LAK with a full core hole on r2SCAN geometries run on non-crystalline InGaZnO4 formed by cooling at 3 kelvin per picosecond, O atom (neighbours Zn at 1.87 Å (which has 4 O), Zn at 1.93 Å (4 O), In at 2.07 Å (5 O)), defect-free quenched configuration #1, spectral broadening 1 eV, measured ZnO peak used as the energy calibration standard (remark: such values missed their lab check; a learned potential made the glass) finished: onset energy of the oxygen K-edge NEXAFS spectrum at the 0.25 Mb level = 531.48 eV, intensity-weighted mean energy of the O K-edge absorption (528–548 eV) = 538.56 eV, energy of the 1st of 3 peaks in the oxygen K-edge X-ray absorption spectrum = 532.8 eV, energy position of oxygen K-edge XANES peak 2 of 3 = 536.8 eV, O K-edge absorption peak energy (3rd of 3 peaks) = 539.0 eV